Calculated properties

| Crystal | Space group | Functional | Remark | Mixing enthalpy with respect to I-42d CdSnAs2 and I-42d CdGeAs2 [meV/atom] |
|---|---|---|---|---|
| Cd4Sn3GeAs8 | C2 | vdW-DF-cx | doubtful: it includes the strain energy of another functional's geometry | 3.647 |